Computed values

Task: estimate the r2SCAN result for trigonal Bi2Mg4O9 (P-3c1, trigonal).
Answer: volume per atom 11 Å3/atom

Q: What does HSE06 give for orthorhombic SrAsF5 (Pbcm, orthorhombic)?
A: The computed minimum vertical gap between the valence and conduction bands is 6.90 eV.

Task: estimate the r2SCAN result for monoclinic Na2SnTe4 (P21/c, monoclinic).
Answer: volume per atom 37 Å3/atom

Q: What does r2SCAN give for orthorhombic ZrVMo(011) surface (Imma, orthorhombic)?
A: The WF is 3.0 eV.

Task: estimate the r2SCAN result for orthorhombic Ti3Mo2Si3 (Amm2, orthorhombic).
Answer: E_f -0.6 eV atom⁻¹

Task: estimate the G0W0 with spin-orbit coupling result for monoclinic Zn2Si2AsP3 (C2, monoclinic).
Answer: computed band gap E_g 2.0 eV

Task: estimate the r²SCAN+rVV10 result for monoclinic silver hexafluoroaluminate (Ag3AlF6) (C2/m, monoclinic).
Answer: shear modulus μ 18 GPa and elastic modulus 51 GPa

Q: What does r²SCAN+DMFT at 600 K with a fixed double counting, paramagnetic give for cubic TaMnCo4 (F-43m, cubic)?
A: The paramagnetic DMFT band gap is 0.0 eV, the DMFT local moment μ_loc (instantaneous) is 3.622 μB and the long-time μ_loc (DMFT) is 3.43 μB.

Task: estimate the diffusion Monte Carlo on cohesion (with LDA's fixed nodes, against r²SCAN) result for tetragonal Li2SrSiTe4 (I-42m, tetragonal).
Answer: diffusion Monte Carlo correction to the cohesive energy 0.12 eV atom⁻¹

Task: estimate the r2SCAN result for hexagonal Li3V2Sb4(10-10) surface (P63/mmc, hexagonal).
Answer: surface energy per unit area 0.8 J/m²

Q: What does r2SCAN give for cubic BaSrAlSbO6 (F-43m, cubic)?
A: The bulk modulus B is 171 GPa.

Task: estimate the r2SCAN result for tetragonal CaLa2Bi2(201) surface (P4/mbm, tetragonal).
Answer: surface energy per unit area 0.8 J/m²